{"compound": "gas-phase ion-pair formation e⁻ + 1,3,5-C6H3F3 → C6H3F2⁺ (SMILES Fc1c[c]cc(F)c1) + F⁻ + e⁻", "system": "parent molecule: 1,3,5-trifluorobenzene", "method": "ωB97M-V//ωB97X-D3(BJ)", "remark": "not checked against measurements", "thermochemical threshold at 0 K [eV]": 10.98}
{"compound": "the gas-phase dissociative ionization e⁻ + WEtF5 → WF5⁺ + C2H5 + 2 e⁻", "method": "ωB97M-V//ωB97X-D3(BJ)", "remark": "not checked against measurements", "thermochemical threshold at 0 K [eV]": 11.03}
{"compound": "the gas-phase dissociative ionization e⁻ + Si(SiH3)F2 → SiF2 + SiH3⁺ + 2 e⁻", "method": "B2GP-PLYP-D3(BJ)//ωB97X-D3(BJ)", "remark": "not checked against measurements", "thermochemical threshold at 0 K [eV]": 9.25}
{"compound": "reaction TeOCl2(g) + e⁻ → TeOCl⁺(g) + Cl(g) + 2e⁻", "method": "CCSD(T)//ωB97X-D3(BJ)", "remark": "not checked against measurements", "thermochemical threshold at 0 K [eV]": 11.65}
{"compound": "gas-phase dissociative ionization e⁻ + Ru(MeCp)(dmpd) → Ru(dmpd)⁺ + MeCp + 2 e⁻", "system": "dmpd: 2,4-dimethylpentadienyl", "method": "B2GP-PLYP-D3(BJ)//ωB97X-D3(BJ)", "remark": "not checked against measurements", "thermochemical threshold at 0 K [eV]": 11.20}
{"compound": "reaction ZrClBr2(g) + e⁻ → ZrClBr(g) + Br⁻(g)", "method": "CCSD(T)//ωB97X-D3(BJ)", "remark": "not checked against measurements", "thermochemical threshold at 0 K [eV]": 1.33}
{"compound": "gas-phase dissociative ionization e⁻ + c-C4H2F6 → C4HF6 (SMILES FC1(F)[CH]C(F)(F)C1(F)F) + H⁺ + 2 e⁻", "system": "parent molecule: 1,1,2,2,3,3-hexafluorocyclobutane", "method": "ωB97M-V//ωB97X-D3(BJ)", "thermochemical threshold at 0 K [eV]": 17.88}
{"compound": "the gas-phase dissociative electron attachment e⁻ + GaH3(NH3) → GaH2(NH3)⁻ (as loosely held pieces) + H", "method": "PBE0-D3(BJ)//ωB97X-D3(BJ)", "remark": "not checked against measurements", "thermochemical threshold at 0 K [eV]": 2.73}
{"compound": "CF3SO3 + H⁺ + 2e⁻ channel in the electron ionization of gas-phase CF3SO3H", "system": "parent molecule: trifluoromethanesulfonic acid", "method": "r2SCAN-D4//ωB97X-D3(BJ)", "remark": "not checked against measurements", "thermochemical threshold at 0 K [eV]": 17.87}
{"compound": "gas-phase ion-pair dissociation e⁻ + LuBr3 → LuBr2⁺ + Br⁻ + e⁻", "method": "CCSD(T)//ωB97X-D3(BJ)", "remark": "not checked against measurements", "thermochemical threshold at 0 K [eV]": 8.16}
{"compound": "gas-phase dissociative electron attachment e⁻ + RuMeF2 → RuF2 + CH3⁻", "method": "B2GP-PLYP-D3(BJ)//ωB97X-D3(BJ)", "remark": "not checked against measurements", "thermochemical threshold at 0 K [eV]": 2.01}
{"compound": "gas-phase ion-pair formation e⁻ + InEt3 → InEt2⁺ + C2H5⁻ + e⁻", "method": "PBE0-D3(BJ)//ωB97X-D3(BJ)", "remark": "not checked against measurements", "thermochemical threshold at 0 K [eV]": 8.34}
{"compound": "the gas-phase ion-pair formation e⁻ + TeH(iPr) → Te(iPr)⁺ + H⁻ + e⁻", "method": "B2GP-PLYP-D3(BJ)//ωB97X-D3(BJ)", "remark": "not checked against measurements", "thermochemical threshold at 0 K [eV]": 10.15}
{"compound": "gas-phase dissociative electron attachment e⁻ + SiHMe → SiH⁻ + CH3", "method": "CCSD(T)//ωB97X-D3(BJ)", "remark": "not checked against measurements", "thermochemical threshold at 0 K [eV]": 1.86}
{"compound": "gas-phase reaction e + RuH2(PF3)2 → PF3⁺ + RuH2(PF3) + 2e", "method": "r2SCAN-D4//ωB97X-D3(BJ)", "remark": "not checked against measurements", "thermochemical threshold at 0 K [eV]": 12.79}
{"compound": "gas-phase ion-pair dissociation e⁻ + MoSCl2 → MoCl2⁺ + S⁻ + e⁻", "method": "r2SCAN-D4//ωB97X-D3(BJ)", "remark": "not checked against measurements", "thermochemical threshold at 0 K [eV]": 11.18}